{"compound": "a-InGaZnO (In:Ga:Zn = 2:3:1)", "system": "In atom (neighbours O at 2.10, 2.15, 2.18, 2.18, 2.25 and 2.39 Å; nearest metal Ga at 3.07 Å; 4.1 Å from the defect) at an O vacancy with one H 6.0 Å away (charge 0; as H on metal; the missing O was bonded to 1 In and 2 Ga; the metals nearest to the vacant site are In at 2.0 Å, Zn at 2.2 Å, Ga at 2.5 Å, Ga at 3.0 Å and In at 3.1 Å)", "method": "r2SCAN", "remark": "not checked against measurements; a learned potential made the glass; this method's Ga and In couplings were 30 to 70% too small in two measured radicals; the isotropic part lacks core polarization; this form is never the stable one in HSE06", "isotropic hyperfine constant A_iso of ¹¹⁵In [MHz]": 247, "smallest-magnitude principal value of the ¹¹⁵In hyperfine tensor [MHz]": 242, "¹¹⁵In HFCC (intermediate-magnitude principal component) [MHz]": 243, "principal value of A(¹¹⁵In) with the largest magnitude [MHz]": 257}
{"compound": "amorphous In-Zn oxide (In:Zn = 2:1)", "system": "In atom (neighbours O at 2.09, 2.12, 2.19, 2.21, 2.26 and 2.52 Å; nearest metal Zn at 3.13 Å; 6.17 Å from the defect) at an O vacancy holding one H (charge 0; as H on metal; the missing O was bonded to 2 In and 2 Zn; nearest metals Zn at 1.8 Å, Zn at 2.1 Å, In at 2.5 Å, In at 2.8 Å and In at 3.1 Å)", "method": "HSE06 on r2SCAN geometries", "remark": "not checked against measurements; a learned potential made the glass; it may ionize in a larger cell; this method's Ga and In couplings were 30 to 70% too small in two measured radicals; the isotropic part lacks core polarization; this form is never the stable one in HSE06", "isotropic hyperfine constant A_iso of ¹¹⁵In [MHz]": 65.2, "smallest-magnitude principal value of the ¹¹⁵In hyperfine tensor [MHz]": 63.8, "¹¹⁵In HFCC (intermediate-magnitude principal component) [MHz]": 64.0, "principal value of A(¹¹⁵In) with the largest magnitude [MHz]": 67.8}
{"compound": "a-InGaZnO₄ at a low density of 5.24 g/cm³", "system": "In atom (neighbours O at 2.08, 2.08, 2.09, 2.20 and 2.28 Å; nearest metal Zn at 3.09 Å; 4.31 Å from the defect) at an O vacancy holding one H (charge 0; as H on metal; the missing O was bonded to 2 In and 2 Zn; nearest metals In at 2.0 Å, Zn at 2.2 Å, Zn at 2.2 Å, In at 2.2 Å and Ga at 2.7 Å)", "method": "r2SCAN", "remark": "not checked against measurements; a learned potential made the glass; it may ionize in a larger cell; this method's Ga and In couplings were 30 to 70% too small in two measured radicals; the isotropic part lacks core polarization; this form is never the stable one in HSE06", "isotropic hyperfine constant A_iso of ¹¹⁵In [MHz]": 146, "smallest-magnitude principal value of the ¹¹⁵In hyperfine tensor [MHz]": 141, "¹¹⁵In HFCC (intermediate-magnitude principal component) [MHz]": 142, "principal value of A(¹¹⁵In) with the largest magnitude [MHz]": 154}
{"compound": "a-InGaZnO (In:Ga:Zn = 1:2:1)", "system": "In atom (neighbours O at 2.09, 2.10, 2.11, 2.20 and 2.26 Å; nearest metal In at 3.24 Å; 5.76 Å from the defect) at an O vacancy holding one H (charge 0; as H on metal; the missing O was bonded to 2 Ga and 1 Zn; nearest metals Ga at 1.7 Å, Ga at 1.9 Å, Zn at 2.6 Å, Ga at 3.0 Å and Ga at 3.2 Å)", "method": "LAK on r2SCAN geometries", "remark": "not checked against measurements; a learned potential made the glass; it may ionize in a larger cell; the isotropic part lacks core polarization; this form is never the stable one in HSE06", "isotropic hyperfine constant A_iso of ¹¹⁵In [MHz]": 158, "smallest-magnitude principal value of the ¹¹⁵In hyperfine tensor [MHz]": 155, "¹¹⁵In HFCC (intermediate-magnitude principal component) [MHz]": 156, "principal value of A(¹¹⁵In) with the largest magnitude [MHz]": 164}
{"compound": "a-InGaZnO (In:Ga:Zn = 2:1:2)", "system": "In atom (neighbours O at 2.11, 2.11, 2.12, 2.21 and 2.24 Å; nearest metal Ga at 2.97 Å; 4.84 Å from the defect) at an O vacancy with one H 3.3 Å away (charge 0; as H on metal; the missing O was bonded to 1 In, 1 Ga and 1 Zn; the metals nearest to the vacant site are In at 1.7 Å, Zn at 2.1 Å, In at 2.2 Å, Ga at 3.4 Å and In at 3.5 Å)", "method": "r2SCAN", "remark": "not checked against measurements; a learned potential made the glass; this method's Ga and In couplings were 30 to 70% too small in two measured radicals; the isotropic part lacks core polarization; this form is never the stable one in HSE06", "isotropic hyperfine constant A_iso of ¹¹⁵In [MHz]": 52.6, "smallest-magnitude principal value of the ¹¹⁵In hyperfine tensor [MHz]": 50.5, "¹¹⁵In HFCC (intermediate-magnitude principal component) [MHz]": 50.9, "principal value of A(¹¹⁵In) with the largest magnitude [MHz]": 56.6}
{"compound": "a-InGaZnO (In:Ga:Zn = 3:1:1)", "system": "metal with the most spin at an O vacancy holding one H (charge 0; with one electron trapped on metals)", "method": "LAK on r2SCAN geometries", "remark": "not checked against measurements; a learned potential made the glass; the isotropic part lacks core polarization; such forms are almost never the stable ones; most sites may ionize in a larger cell; some sites have a separate and much higher structure than the next lower charge's", "⟨A_iso(¹¹⁵In)⟩ over 8 sites where that is In [MHz]": 3772, "A_iso(¹¹⁵In) (min. of 8 sites where that metal is In) [MHz]": 2283, "maximum ¹¹⁵In a_iso across the 8 sites where that metal is indium [MHz]": 4924, "scatter (1σ) of the isotropic ¹¹⁵In hyperfine coupling over 8 sites where that is In [MHz]": 1190}
{"compound": "indium gallium oxide (amorphous, 3 In per 1 Ga)", "system": "In atom (neighbours O at 2.09, 2.16, 2.20, 2.27, 2.27 and 2.27 Å; nearest metal Ga at 3.25 Å; 5.6 Å from the defect) at an O vacancy holding one H (charge 0; as H on metal; the missing O was bonded to 2 In and 1 Ga; nearest metals In at 2.0 Å, Ga at 2.2 Å, Ga at 2.9 Å, In at 3.3 Å and In at 3.6 Å)", "method": "HSE06 on r2SCAN geometries", "remark": "not checked against measurements; a learned potential made the glass; it may ionize in a larger cell; this method's Ga and In couplings were 30 to 70% too small in two measured radicals; the isotropic part lacks core polarization; this form is never the stable one in HSE06", "isotropic hyperfine constant A_iso of ¹¹⁵In [MHz]": 150, "smallest-magnitude principal value of the ¹¹⁵In hyperfine tensor [MHz]": 148, "¹¹⁵In HFCC (intermediate-magnitude principal component) [MHz]": 148, "principal value of A(¹¹⁵In) with the largest magnitude [MHz]": 154}